1. SnHfO4 [Pmn21]: GGA-PBEsol atomic volume 12.3 Å³/atom
2. Y4AgCd [P4/mmm]: rSCAN (remark: doubtful: it includes the strain energy of another functional's geometry) E_f -0.22 eV atom⁻¹
3. trigonal MgCd4ZnTe6 [P3m1]: TASK computed minimum vertical band gap 2.106 eV
4. hexagonal TiCd2 [P6/mmm]: LDA total magnetic moment per atom 0.00 μB per atom
5. cubic ScCuCoGa [F-43m]: GGA-PBEsol atomic volume 13.5 Å³/atom
6. tetragonal MgZn3Zr4Rh4 [I4mm]: HSEsol density of states within about 0.4 eV of the Fermi energy 0.431 states/eV per atom, ΔH_mix relative to MgZrRh (P4/nmm) and ZnZrRh (P4/nmm) -0.928 meV per atom
7. trigonal Al6N4PAs [P3m1], keeping the Ga6N4PAs lattice: WC density of states within about 0.4 eV of the Fermi energy 0.101 states/eV per atom
8. antiperovskite La3InO: HSE lowest zone-center optical phonon frequency (negative if imaginary) 87.70 cm⁻¹
9. half-Heusler lithium zinc arsenide [F-43m], +2% [110] uniaxial strain: SevenNet-l3i5 (machine-learned potential) strain energy per atom 1.752 meV per atom, stress along the uniaxial loading direction (positive for tension) 1.574 GPa
10. monoclinic CsBiN [C2/m], ε_biax = +2% in the (010) plane: r²SCAN atomic volume 38.9 Å³/atom
11. cubic Mg3NiO4 [Pm-3m], -1.5% [110] uniaxial strain: MACE-MPA-0+D3(BJ) (machine-learned potential) atomic volume 9.2 Å³/atom
12. hexagonal W3Te4 [P63/m]: HSE (remark: without LO-TO splitting) maximum zone-center phonon frequency (no LO-TO splitting) 211 cm⁻¹